Relaxed structures from a DFT study of interstitial Zn at the Ga core of the Lomer edge dislocation in GaAs (F-43m)

They can include metastable forms and reference structures, such as a clean host or a free molecule. Learned potentials proposed many of the starting structures, and made any amorphous part.

The defect in the dipole's cell (As280Ga280Zn, charge +1, net moment 0.8 μB), relaxed in r2SCAN:
561
Lattice="19.9079 -20.1493 -2.0116 19.9108 20.1493 1.9971 0 0 16.0337" pbc="T T T"
Ga 15.848 -0.946 -0.07
Ga 19.87 -18.008 -0.008
As 18.017 -16.504 -0.008
As 21.915 -16.547 -0.009
Ga 24.405 -12.275 -0.01
Ga 20.423 -12.245 -0.009
Ga 16.536 -12.134 -0.008
Ga 12.625 -11.968 -0.006
As 26.477 -10.86 -0.01
As 22.436 -10.807 -0.01
As 10.611 -10.66 -0.004
As 14.63 -10.667 -0.007
As 18.521 -10.746 -0.008
Ga 8.624 -6.661 -0.001
Ga 12.603 -6.665 -0.007
Ga 16.514 -6.563 -0.009
Ga 20.395 -6.491 -0.01
Ga 24.389 -6.468 -0.01
Ga 28.475 -6.386 -0.011
Ga 32.579 -6.39 -0.011
As 10.618 -5.355 -0.003
As 6.727 -5.201 0.003
As 14.518 -5.224 -0.007
As 18.391 -5.06 -0.013
As 22.337 -5.032 -0.01
As 26.371 -4.98 -0.01
As 34.686 -4.984 -0.012
As 30.529 -4.862 -0.011
Ga 9.429 -1.174 0.023
Ga 11.896 -1.22 0.011
Ga 5.509 -0.824 -0.008
Ga 19.762 -0.765 -0.01
Ga 1.504 -0.75 -0.004
Ga 23.77 -0.709 -0.01
Ga 37.3 -0.704 -0.015
Ga 27.84 -0.626 -0.01
Ga 33.222 -0.624 -0.013
As 19.519 -19.41 2
Ga 18.264 -15.093 1.997
Ga 22.209 -15.137 1.999
As 20.293 -13.661 1.999
As 24.287 -13.714 2.003
As 16.458 -13.507 1.998
Ga 18.533 -9.356 1.997
Ga 22.456 -9.368 1.997
Ga 26.488 -9.379 1.999
Ga 10.613 -9.319 2
Ga 14.628 -9.324 1.997
As 8.604 -8.003 2.003
As 12.625 -8.006 1.998
As 16.581 -7.927 1.998
As 20.479 -7.905 1.997
As 24.46 -7.922 1.996
As 28.511 -7.88 1.996
Ga 10.615 -4.025 2
Ga 14.42 -3.864 1.998
Ga 6.849 -3.831 2.003
Ga 18.218 -3.662 1.997
Ga 22.166 -3.606 1.996
Ga 26.244 -3.527 1.995
Ga 34.821 -3.528 1.993
Ga 30.533 -3.369 1.994
As 8.813 -2.484 2.001
As 12.46 -2.529 2.004
As 16.191 -2.265 1.999
As 5.1 -2.21 2.004
As 20.096 -2.168 1.997
As 24.092 -2.126 1.996
As 36.975 -2.122 1.991
As 28.242 -2.027 1.995
As 32.822 -2.027 1.992
Ga 13.608 1.604 1.998
Ga 7.78 1.932 2.002
Ga 3.878 2.102 2.003
Ga 17.336 2.065 1.999
Ga 21.268 2.131 1.997
Ga 25.164 2.203 1.996
Ga 35.887 2.205 1.99
Zn 11.415 2.276 1.994
Ga 28.799 2.684 1.993
Ga 32.25 2.685 1.993
As 15.218 3.423 2.003
As 5.955 3.514 2.002
As 19.205 3.578 2
As 23.117 3.642 1.998
As 9.605 3.673 2.003
As 26.785 3.943 1.995
As 34.262 3.943 1.991
As 30.524 4.286 1.993
Ga 12.609 7.697 2.001
Ga 8.555 7.755 2.002
Ga 16.704 7.852 2.001
Ga 20.702 7.9 2
Ga 24.595 8.016 1.997
Ga 28.508 8.181 1.994
As 10.602 9.236 2.001
As 14.617 9.241 2.001
As 18.682 9.327 2.001
As 22.609 9.403 1.999
As 26.502 9.483 1.996
Ga 24.64 13.603 1.999
Ga 16.754 13.669 2
Ga 20.762 13.671 1.999
As 18.81 15.116 1.998
As 22.773 15.114 1.998
Ga 19.926 -18.005 4.001
As 22.016 -16.564 4.001
As 18.055 -16.509 4.001
Ga 24.406 -12.271 4.01
Ga 20.424 -12.243 4.004
Ga 16.536 -12.133 4.003
Ga 12.625 -11.968 4.004
As 22.436 -10.804 4.005
As 26.465 -10.839 4.023
As 10.612 -10.66 4.005
As 14.631 -10.667 4.002
As 18.521 -10.745 4.003
Ga 8.625 -6.661 4.006
Ga 12.604 -6.665 4.002
Ga 16.515 -6.562 4.003
Ga 20.395 -6.49 4.003
Ga 24.39 -6.468 4.003
Ga 28.476 -6.385 4.001
Ga 32.581 -6.39 3.998
As 10.618 -5.355 4.005
As 6.728 -5.201 4.003
As 14.518 -5.223 4.004
As 18.391 -5.06 4.007
As 22.338 -5.032 4.003
As 26.372 -4.98 4
As 34.687 -4.984 3.997
As 30.53 -4.862 3.999
Ga 9.428 -1.175 3.98
Ga 11.895 -1.22 3.994
Ga 5.509 -0.823 4.015
Ga 19.761 -0.763 4.004
Ga 1.504 -0.75 4.012
Ga 23.77 -0.708 4.002
Ga 37.3 -0.704 3.996
Ga 27.84 -0.625 3.999
Ga 33.223 -0.623 3.997
As 7.685 0.523 4.012
As 3.623 0.687 4.011
As 17.648 0.657 4.009
As 21.643 0.733 4.005
As 25.653 0.817 4.002
As 35.41 0.817 3.996
As 29.286 1.348 3.998
As 31.769 1.348 3.997
Ga 6.319 4.928 4.02
Ga 14.843 4.862 3.991
Ga 18.9 4.997 4.001
Ga 22.862 5.054 4.002
Ga 26.682 5.313 3.999
Ga 34.359 5.313 3.996
Ga 30.521 5.584 3.998
As 12.617 6.164 3.987
As 16.794 6.393 4.003
As 20.822 6.478 4.006
As 24.669 6.641 4.002
As 28.515 6.849 3.999
As 32.527 6.849 3.996
Ga 10.611 10.739 4.009
Ga 14.633 10.738 4.003
Ga 18.68 10.775 4.004
Ga 22.607 10.797 4.003
Ga 26.509 10.828 4.001
As 16.668 12.207 4.004
As 20.661 12.248 4.003
As 24.561 12.231 4.002
As 12.626 12.261 4.005
Ga 18.995 16.547 4.003
Ga 22.965 16.526 4.002
As 21.071 17.997 4.001
Ga 15.844 -0.942 4.064
As 13.738 0.361 4.074
Ga 10.427 4.763 4.106
As 8.456 6.329 4.068
As 19.537 -19.404 6.006
Ga 18.281 -15.093 6.005
Ga 22.245 -15.14 6.004
As 20.317 -13.67 6.004
As 24.334 -13.737 6.004
As 16.468 -13.511 6.006
Ga 18.533 -9.356 6.008
Ga 22.457 -9.366 6.009
Ga 26.485 -9.37 6.022
Ga 10.611 -9.318 6.008
Ga 14.626 -9.324 6.007
As 8.604 -8.001 6.011
As 12.623 -8.005 6.007
As 16.58 -7.929 6.008
As 20.479 -7.905 6.009
As 24.457 -7.915 6.014
As 28.515 -7.881 6.006
Ga 10.608 -4.017 6.002
Ga 14.402 -3.864 6.007
Ga 6.85 -3.83 6.001
Ga 18.228 -3.677 6.029
Ga 22.161 -3.601 6.005
Ga 26.243 -3.525 6.005
Ga 34.822 -3.528 6.002
Ga 30.534 -3.368 6.003
As 8.804 -2.473 5.984
As 12.448 -2.517 6.01
As 5.097 -2.212 6.017
As 20.088 -2.163 6.011
As 24.088 -2.123 6.007
As 36.976 -2.122 6.001
As 28.241 -2.026 6.004
As 32.823 -2.026 6.002
Ga 13.161 1.845 5.983
Ga 8.153 1.925 6.003
Ga 4.02 2.095 6.01
Ga 17.227 2.071 6.001
Ga 21.22 2.137 6.004
Ga 25.145 2.205 6.005
Ga 35.909 2.207 5.999
Ga 28.794 2.686 6.002
Ga 32.257 2.685 6.001
As 10.596 3.084 5.976
As 6.204 3.469 6.011
As 15.039 3.45 6.011
As 19.126 3.577 6.008
As 23.086 3.639 6.007
As 26.775 3.941 6.004
As 34.275 3.94 6
As 30.525 4.284 6.001
Ga 12.62 7.687 5.996
Ga 16.706 7.851 6.005
Ga 20.704 7.901 6.009
Ga 24.595 8.017 6.006
Ga 28.508 8.182 6.003
As 10.608 9.236 6.014
As 14.619 9.242 6.004
As 18.683 9.327 6.009
As 22.61 9.404 6.008
As 26.503 9.484 6.006
Ga 24.64 13.603 6.004
Ga 16.754 13.669 6.008
Ga 20.762 13.671 6.008
As 18.81 15.116 6.007
As 22.773 15.115 6.007
As 16.195 -2.29 6.062
Ga 8.538 7.791 6.054
Ga 19.937 -18.003 8.009
As 22.03 -16.563 8.008
As 18.062 -16.509 8.009
Ga 24.43 -12.284 8.006
Ga 20.436 -12.249 8.008
Ga 16.541 -12.136 8.01
Ga 12.626 -11.97 8.011
As 26.508 -10.884 8.007
As 18.528 -10.751 8.009
As 22.453 -10.818 8.006
As 10.612 -10.661 8.012
As 14.633 -10.67 8.009
Ga 8.623 -6.657 8.014
Ga 12.593 -6.663 8.009
Ga 16.505 -6.563 8.011
Ga 20.395 -6.493 8.017
Ga 24.38 -6.454 8.009
Ga 28.479 -6.383 8.008
Ga 32.583 -6.388 8.007
As 10.611 -5.346 8.01
As 6.727 -5.197 8.008
As 14.508 -5.225 8.012
As 18.388 -5.068 8.028
As 22.329 -5.024 8.011
As 26.37 -4.978 8.008
As 34.689 -4.983 8.006
As 30.532 -4.86 8.007
Ga 9.398 -1.222 8.01
Ga 11.835 -1.243 8.013
Ga 5.538 -0.815 8.016
Ga 15.713 -0.844 8.018
Ga 19.72 -0.754 8.009
Ga 1.522 -0.745 8.017
Ga 23.75 -0.704 8.009
Ga 37.309 -0.701 8.004
Ga 27.833 -0.623 8.008
Ga 33.226 -0.622 8.005
As 7.736 0.535 8.009
As 13.508 0.504 8.023
As 3.657 0.696 8.018
As 17.582 0.681 8.014
As 21.608 0.74 8.011
As 25.638 0.818 8.01
As 35.419 0.819 8.003
As 29.284 1.349 8.006
As 31.769 1.348 8.005
Ga 10.606 4.612 7.999
Ga 6.391 4.914 8.015
Ga 14.833 4.897 8.015
Ga 18.892 5.001 8.012
Ga 22.857 5.055 8.011
Ga 26.681 5.313 8.008
Ga 34.367 5.312 8.004
Ga 30.524 5.583 8.005
As 8.57 6.214 8.009
As 12.646 6.189 8.009
As 16.798 6.398 8.013
As 20.819 6.476 8.013
As 24.668 6.639 8.01
As 28.516 6.847 8.007
As 32.531 6.846 8.004
Ga 10.62 10.738 8.016
Ga 14.634 10.735 8.011
Ga 18.681 10.774 8.013
Ga 22.609 10.798 8.011
Ga 26.509 10.83 8.009
As 16.668 12.206 8.012
As 20.662 12.248 8.012
As 24.562 12.232 8.009
As 12.63 12.263 8.015
Ga 18.994 16.546 8.013
Ga 22.963 16.523 8.013
As 21.071 17.996 8.013
As 19.538 -19.404 10.013
Ga 18.281 -15.093 10.013
Ga 22.245 -15.14 10.012
As 20.317 -13.67 10.011
As 24.334 -13.737 10.009
As 16.468 -13.512 10.013
Ga 18.531 -9.359 10.011
Ga 22.462 -9.374 10.006
Ga 26.486 -9.371 9.993
Ga 10.608 -9.318 10.015
Ga 14.622 -9.324 10.012
As 8.603 -7.999 10.019
As 12.618 -8.005 10.014
As 16.577 -7.932 10.012
As 20.484 -7.918 10.01
As 24.458 -7.917 10.002
As 28.516 -7.882 10.008
Ga 10.605 -4.02 10.018
Ga 14.391 -3.866 10.015
Ga 6.838 -3.846 10.021
Ga 18.188 -3.639 10.014
Ga 22.149 -3.598 10.014
Ga 26.237 -3.524 10.011
Ga 34.823 -3.527 10.01
Ga 30.532 -3.368 10.011
As 8.788 -2.495 10.018
As 12.443 -2.515 10.022
As 5.106 -2.207 10.021
As 16.133 -2.234 10.016
As 20.068 -2.154 10.015
As 24.077 -2.121 10.013
As 36.98 -2.12 10.008
As 28.236 -2.025 10.012
As 32.824 -2.026 10.009
Ga 8.17 1.909 10.019
Ga 13.052 1.901 10.019
Ga 4.04 2.101 10.02
Ga 17.193 2.087 10.016
Ga 21.206 2.14 10.015
Ga 25.139 2.206 10.014
Ga 35.915 2.208 10.007
Ga 28.793 2.686 10.011
Ga 32.258 2.685 10.009
As 10.607 3.095 10.019
As 6.228 3.468 10.018
As 15.001 3.451 10.02
As 19.11 3.577 10.017
As 23.078 3.639 10.015
As 26.773 3.94 10.012
As 34.277 3.939 10.008
As 30.525 4.284 10.01
Ga 8.595 7.707 10.019
Ga 12.627 7.697 10.019
Ga 16.709 7.852 10.018
Ga 20.704 7.9 10.017
Ga 24.596 8.017 10.014
Ga 28.509 8.181 10.011
As 10.615 9.228 10.018
As 14.625 9.244 10.018
As 18.686 9.328 10.018
As 22.611 9.404 10.015
As 26.503 9.484 10.013
Ga 24.642 13.604 10.011
Ga 16.754 13.667 10.018
Ga 20.762 13.671 10.017
As 18.809 15.114 10.017
As 22.772 15.113 10.017
Ga 19.926 -18.006 12.018
As 22.016 -16.564 12.015
As 18.055 -16.509 12.016
Ga 24.407 -12.273 12.005
Ga 20.424 -12.244 12.012
Ga 16.535 -12.134 12.016
Ga 12.623 -11.969 12.018
As 22.437 -10.809 12.011
As 26.465 -10.84 11.991
As 10.61 -10.659 12.02
As 14.629 -10.668 12.016
As 18.52 -10.747 12.015
Ga 8.623 -6.658 12.024
Ga 12.594 -6.665 12.018
Ga 16.507 -6.565 12.015
Ga 20.398 -6.497 12.007
Ga 24.389 -6.469 12.011
Ga 28.476 -6.386 12.012
Ga 32.581 -6.391 12.014
As 10.611 -5.348 12.025
As 6.727 -5.197 12.033
As 14.509 -5.227 12.018
As 18.39 -5.071 11.998
As 22.335 -5.033 12.013
As 26.37 -4.98 12.013
As 34.687 -4.984 12.013
As 30.529 -4.863 12.014
Ga 9.398 -1.222 12.027
Ga 11.836 -1.243 12.027
Ga 5.538 -0.815 12.025
Ga 15.713 -0.844 12.013
Ga 19.72 -0.754 12.02
Ga 1.522 -0.745 12.024
Ga 23.75 -0.704 12.017
Ga 37.309 -0.701 12.012
Ga 27.833 -0.623 12.015
Ga 33.226 -0.622 12.013
As 7.737 0.535 12.028
As 13.508 0.504 12.016
As 3.657 0.696 12.023
As 17.582 0.681 12.018
As 21.608 0.74 12.018
As 25.638 0.818 12.017
As 35.419 0.819 12.01
As 29.284 1.348 12.015
As 31.769 1.348 12.013
Ga 10.607 4.612 12.04
Ga 6.391 4.914 12.022
Ga 14.833 4.896 12.023
Ga 18.892 5.001 12.022
Ga 22.857 5.055 12.019
Ga 26.681 5.313 12.015
Ga 34.366 5.312 12.012
Ga 30.524 5.583 12.014
As 8.57 6.214 12.028
As 12.646 6.189 12.029
As 16.798 6.398 12.024
As 20.819 6.476 12.021
As 24.668 6.64 12.017
As 28.516 6.847 12.015
As 32.531 6.846 12.012
Ga 10.62 10.737 12.021
Ga 14.634 10.734 12.025
Ga 18.681 10.773 12.022
Ga 22.611 10.801 12.019
Ga 26.509 10.831 12.017
As 16.668 12.205 12.023
As 20.662 12.247 12.02
As 24.564 12.236 12.018
As 12.63 12.262 12.021
Ga 18.997 16.547 12.02
Ga 22.968 16.528 12.019
As 21.077 18 12.018
As 19.519 -19.41 14.019
Ga 18.264 -15.093 14.021
Ga 22.209 -15.138 14.018
As 20.293 -13.661 14.017
As 24.287 -13.716 14.011
As 16.458 -13.508 14.021
Ga 18.532 -9.358 14.02
Ga 22.456 -9.369 14.017
Ga 26.488 -9.38 14.014
Ga 10.611 -9.319 14.025
Ga 14.626 -9.324 14.021
As 8.604 -8.002 14.028
As 12.622 -8.006 14.023
As 16.58 -7.93 14.021
As 20.479 -7.906 14.018
As 24.459 -7.922 14.017
As 28.511 -7.88 14.018
Ga 10.608 -4.018 14.032
Ga 14.403 -3.865 14.021
Ga 6.851 -3.83 14.04
Ga 18.229 -3.68 13.997
Ga 22.164 -3.606 14.018
Ga 26.243 -3.527 14.018
Ga 34.821 -3.528 14.017
Ga 30.532 -3.369 14.018
As 12.449 -2.518 14.032
As 16.197 -2.292 13.967
As 5.098 -2.212 14.024
As 20.09 -2.166 14.017
As 24.088 -2.125 14.018
As 36.976 -2.122 14.014
As 28.24 -2.027 14.018
As 32.822 -2.027 14.017
Ga 8.153 1.924 14.035
Ga 4.02 2.095 14.03
Ga 17.227 2.071 14.031
Ga 21.22 2.137 14.024
Ga 25.146 2.205 14.022
Ga 35.909 2.206 14.015
Ga 28.795 2.686 14.019
Ga 32.257 2.685 14.018
As 6.204 3.469 14.025
As 15.04 3.45 14.029
As 19.127 3.576 14.026
As 23.086 3.639 14.023
As 26.776 3.941 14.019
As 34.275 3.94 14.016
As 30.525 4.284 14.018
Ga 12.62 7.686 14.042
Ga 8.538 7.79 13.983
Ga 16.706 7.851 14.031
Ga 20.705 7.902 14.024
Ga 24.596 8.017 14.021
Ga 28.507 8.182 14.019
As 10.609 9.235 14.023
As 14.619 9.241 14.032
As 18.684 9.327 14.027
As 22.611 9.405 14.022
As 26.503 9.485 14.02
Ga 24.642 13.604 14.026
Ga 16.754 13.668 14.025
Ga 20.762 13.67 14.024
As 18.81 15.115 14.023
As 22.773 15.113 14.021
As 8.804 -2.473 14.052
Ga 13.162 1.845 14.054
As 10.597 3.083 14.064
Ga 10.426 4.763 15.933
As 13.742 0.356 15.964
As 7.685 0.523 16.025
As 3.623 0.687 16.029
As 17.65 0.656 16.022
As 21.643 0.733 16.023
As 25.653 0.816 16.024
As 35.41 0.817 16.018
As 29.286 1.348 16.022
As 31.769 1.348 16.021
Ga 6.32 4.927 16.018
Ga 14.844 4.862 16.048
Ga 18.901 4.997 16.032
Ga 22.862 5.054 16.027
Ga 26.682 5.313 16.024
Ga 34.359 5.313 16.02
Ga 30.521 5.584 16.022
As 8.455 6.329 15.969
As 16.795 6.393 16.034
As 20.823 6.478 16.028
As 24.67 6.641 16.025
As 28.515 6.849 16.023
As 32.526 6.849 16.02
Ga 10.611 10.738 16.028
Ga 14.633 10.737 16.032
Ga 18.68 10.774 16.03
Ga 22.608 10.798 16.028
Ga 26.509 10.829 16.026
As 16.668 12.207 16.03
As 20.661 12.248 16.028
As 24.561 12.231 16.029
As 12.626 12.261 16.03
Ga 18.994 16.546 16.026
Ga 22.963 16.523 16.025
As 21.071 17.996 16.023
As 12.617 6.162 16.051
